MnLiS2 (space group R-3m, no. 166) / DFT (PBE) (remark: not the ground state) / net magnetic moment μ 1.00 μB/atom
YTaO4 (space group P21), +1% biaxial strain in the (010) plane, other dimensions held / DFT (PBE) / average nearest-neighbour interatomic distance 2.047 Å / minimum distance from Ta to its nearest neighbors 1.952 Å / maximum distance from Ta to its first-shell neighbors 2.209 Å
Ni4FeNd (space group P-6m2, no. 187), -3.6% uniaxial strain along [0001] / DFT (PBEsol) / unit-cell parameter a 4.962 Å / unit-cell parameter c 3.756 Å / volumetric mass density 9.018 g/cc / average nearest-neighbour interatomic distance 2.445 Å / minimum distance from Fe to its nearest neighbors 2.362 Å / maximum distance from Fe to its first-shell neighbors 2.362 Å
MoV2NbO6 (space group R3, no. 146) / DFT (PBEsol) (remark: doubtful) / net magnetic moment μ 0.19 μB/atom
ordered In0.5Ga0.25Al0.25N (space group P3m1, no. 156), P3m1 order with 10% unlike pairs / DFT (LDA) / calculated electronic band gap 0.16 eV
ordered Al0.75In0.25P (space group P-43m, no. 215), -1% uniaxial strain along [001] / GFN1-xTB (tight binding) / softest optical mode frequency at q = 0 (negative if unstable) 78.07 cm-1
In2GaAlO6 (space group Cm), -1% biaxial strain in the (001) plane / PBE+D3(BJ) / calculated smallest direct gap 1.577 eV
ZnCd2S2Se (space group P3m1, no. 156) / Stillinger-Weber (force field) / elastic constant C44 35.43 GPa
TiGe2TaO6 (space group Fm-3m) / DFT (PBEsol) / volumetric mass density 6.511 g/cc / average nearest-neighbour interatomic distance 2.110 Å / unit-cell parameter a 7.827 Å / mean bond length between the Ti site and its 6 nearest neighbours 1.941 Å
GaN (gallium(III) nitride), -0.5% biaxial strain in the (0001) plane / DFT (r2SCAN) / energy relative to the unstrained structure 0.881 meV atom⁻¹ / average in-plane stress (tensile positive) -2.350 GPa
rutile titania (space group P4_2/mnm, no. 136), at 12 GPa / PBE0 / calculated smallest direct gap 4.149 eV; vs measured: TiO2 (rutile, P42/mnm) at ambient pressure: smallest direct gap 3.2 eV
Mg2BiSb3O12 (space group Cmm2) / DFT (r2SCAN) / formation enthalpy -1.81 eV atom⁻¹
PdCoFe2 (space group P-6m2, no. 187) / EAM (force field) / atomic volume 12.4 Å3/atom
hcp zinc (space group P6_3/mmc, no. 194), +2.25% biaxial strain in the (11-20) plane / DFT (PBEsol) / N(E) within ~0.2 eV of EF 0.202 states/eV per atom / ⟨vF⟩ 13.57 10⁵ m/s / average in-plane stress (tensile positive) 4.015 GPa
Hg4TeO7 (space group F-43m) / SevenNet-l3i5 (machine-learned potential) / atomic volume 18.4 Å3/atom
ordered Ca0.5Sr0.5F2 (space group P4/nmm, no. 129) / PET-MAD-S 1.6+D3(BJ) (machine-learned potential) / formation enthalpy -3.93 eV atom⁻¹
Mo3Fe5 (space group Im-3m, no. 229) / DFT (PBEsol) / net magnetic moment μ 1.21 μB/atom
AlTlHfAs2 (space group P-4m2, no. 115) / rSCAN (remark: doubtful: it includes the strain energy of another functional's geometry) / formation enthalpy -0.25 eV atom⁻¹
hexagonal gadolinia (space group P-3m1, no. 164), -3% uniaxial strain along [11-20], other dimensions held / DFT (PBEsol) / average nearest-neighbour interatomic distance 2.268 Å / minimum distance from O to its nearest neighbors 2.202 Å / maximum distance from O to its first-shell neighbors 2.593 Å
Pb2SeSO6 (space group Pm, no. 6), +1% biaxial strain in the (010) plane / DFT (PBEsol) / energy relative to the unstrained structure 0.868 meV atom⁻¹ / average in-plane stress (tensile positive) 1.010 GPa
beta-Fe2PO5 (space group I4_1/amd, no. 141), at 2.5 GPa / DFT (PBEsol) / net magnetic moment μ 0.00 μB/atom
YTi2S4I (space group P4/mmm) / DFT (PBEsol) / unit-cell parameter a 4.657 Å / unit-cell parameter c 9.058 Å / volumetric mass density 3.717 g/cc / average nearest-neighbour interatomic distance 2.447 Å
Al12MoCrTi2 (space group P4/mmm, no. 123), +0.75% uniaxial strain along [100] / MACE-MPA-0 (machine-learned potential) / energy relative to the unstrained structure 0.255 meV atom⁻¹ / uniaxial tensile stress (negative in compression) 0.723 GPa
Y2O3 (yttria) (space group P-42_1c, no. 114) / DFT (r2SCAN) / electron band mass 0.53 m0
ZrNbN2 (space group Pmmn) / DFT (r2SCAN) / calculated electronic band gap 0.00 eV
CdRb4AsP (space group R3m, no. 160), on the lattice of K4CdAsP / DFT (r2SCAN) / softest optical mode frequency at q = 0 (negative if unstable) 33.49 cm-1
Mn3FePd3Ni (space group Imm2), +3% uniaxial strain along [100] / PET-OMat-S (machine-learned potential) (remark: not the ground state) / atomic volume 14.3 Å3/atom
ordered SnS1.25Se0.75 (space group Cm, no. 8) / DFT (PBE) / electron band mass 0.37 m0
Pb2Ni3PtSi2 (space group Pm, no. 6) / SevenNet-l3i5 (machine-learned potential) (remark: without LO-TO splitting) / highest optical phonon frequency at Γ 404 cm-1
ordered TlCl0.5Br0.5 (space group R-3m, no. 166) / WC / formation enthalpy -1.04 eV atom⁻¹
B2 nickel monoaluminide (space group Pm-3m, no. 221), at 5 GPa / DFT (LDA) / N(E) within ~0.2 eV of EF 0.385 states/eV per atom / ⟨vF⟩ 7.726 10⁵ m/s
HfSn2GeP4 (space group Cm, no. 8) / PET-OMAD-S (machine-learned potential) / formation enthalpy -0.03 eV atom⁻¹